Calculated properties

[HSE06 (relaxed in HSE06)] amorphous InGaZnO4 (quenching rate = 3 K/ps) with one O atom replaced by N, E_F at CBM, vs. ½N2 and ½O2, original O-site coordination: 1 Ga (1.85 Å) + 3 Zn (2.03, 2.07, 2.09 Å) (remark: a learned potential made the glass; not checked against measurements, and a related check on crystals missed; one site in one model; includes a lasting rearrangement of the glass): formation energy (charge 0) = 4.68 eV
[r2SCAN+rVV10] α-cristobalite SiO2(101) with 4.9 single silanols per nm², etch step (*CH2)(*O)2SiF + H(g) → (*O)2SiHF + *CH2• (H• breaking the Si-C back bond, from the Si side; CH2 in place of one of the site's O neighbours), 1.63 nm² cell (remark: this method missed its lab check on barriers; semilocal DFT tends to lower or remove radicals' barriers): activation barrier (from the adsorbed state) = 0.78 eV, transition-state energy (relative to the separated reactants) = 0.71 eV, reverse barrier = 0.41 eV, overall barrier (largest rise from any state to a later one) = 0.78 eV